Calculated properties

BaGe<sub>2</sub>O<sub>5</sub> [Cmce, no. 64], hole carriers
functional: HSE06 with spin–orbit coupling
Seebeck coefficient at 900 K and a carrier concentration of 1e+18 cm⁻³: 784 uV/K
Seebeck coefficient at 900 K and a carrier concentration of 1e+19 cm⁻³: 586 uV/K
Seebeck coefficient at 900 K and a carrier concentration of 1e+20 cm⁻³: 388 uV/K
Seebeck coefficient at 900 K and a carrier concentration of 1e+21 cm⁻³: 198 uV/K

InGeS3 [C2/m], electrons
functional: HSE06 with spin–orbit coupling
(PF/τ)_max (300 K, abs(S) ≥ 100 μV/K): 8.0 ×10¹⁰ W/(m K² s)

BaSr<sub>3</sub>Bi<sub>2</sub>O [I4mm, no. 107], hole carriers
functional: r²SCAN with spin–orbit coupling
remark: The undoped crystal's own electrons and holes change the coefficient by 10 μV/K or more up to 10¹⁹ per cm³ at 900 K, and the second set's often at heavier doping and lower temperature too. Those values hang on the gap, and on giving electrons and holes the same relaxation time. r2SCAN usually makes a gap too narrow. HSE06 gives these bands a gap of 0.68 eV
Seebeck coefficient at 600 K and a carrier concentration of 1e+18 cm⁻³: 453 uV/K
Seebeck coefficient at 600 K and a carrier concentration of 1e+19 cm⁻³: 267 uV/K
Seebeck coefficient at 600 K and a carrier concentration of 1e+20 cm⁻³: 97 uV/K
Seebeck coefficient at 600 K and a carrier concentration of 1e+21 cm⁻³: 37 uV/K

C6H6CdINO3 [P-1], holes
functional: HSE06 with spin–orbit coupling
remark: The holes are so heavy that they may hop rather than move in bands, which the calculation assumes
peak τ-scaled power factor σS²/τ at 300 K: 1.8 ×10¹⁰ W/(m K² s)
peak τ-scaled power factor σS²/τ at 600 K: 1.2 ×10¹⁰ W/(m K² s)
peak τ-scaled power factor σS²/τ at 900 K: 1.1 ×10¹⁰ W/(m K² s)

Pd<sub>2</sub>B [Pnnm, no. 58]
functional: DFT-r2SCAN
directionally averaged linear thermal expansion coefficient α<sub>L</sub> at 100 K: 5.8 ×10⁻⁶ K⁻¹
directionally averaged linear thermal expansion coefficient α<sub>L</sub> at 200 K: 8.3 ×10⁻⁶ K⁻¹
directionally averaged linear thermal expansion coefficient α<sub>L</sub> at 300 K: 9.5 ×10⁻⁶ K⁻¹
directionally averaged linear thermal expansion coefficient α<sub>L</sub> at 400 K: 10.1 ×10⁻⁶ K⁻¹
directionally averaged linear thermal expansion coefficient α<sub>L</sub> at 500 K: 10.5 ×10⁻⁶ K⁻¹
directionally averaged linear thermal expansion coefficient α<sub>L</sub> at 700 K: 10.8 ×10⁻⁶ K⁻¹

C<sub>2</sub>H<sub>6</sub>N<sub>4</sub>NaO<sub>4</sub>P [C2/c, no. 15]
functional: r²SCAN+rVV10
ΔE<sub>f</sub>: -0.98 eV/atom

Na<sub>2</sub>Ca<sub>2</sub>(CO<sub>3</sub>)<sub>3</sub> [Amm2, no. 38], conduction electrons
functional: r²SCAN with spin–orbit coupling
Seebeck coefficient at 300 K and a carrier concentration of 1e+18 cm⁻³: -456 uV/K
Seebeck coefficient at 300 K and a carrier concentration of 1e+19 cm⁻³: -261 uV/K
Seebeck coefficient at 300 K and a carrier concentration of 1e+20 cm⁻³: -97 uV/K
Seebeck coefficient at 300 K and a carrier concentration of 1e+21 cm⁻³: -20 uV/K

BaAl<sub>2</sub>GeO<sub>6</sub> [C2/c, no. 15]
functional: DFT-r2SCAN
remark: has imaginary modes
maximum imaginary frequency in the phonon spectrum (given as negative): -45 cm^-1
ω<sub>max</sub>: 944 cm^-1
frequency of the uppermost LO branch as q → 0: 944 cm^-1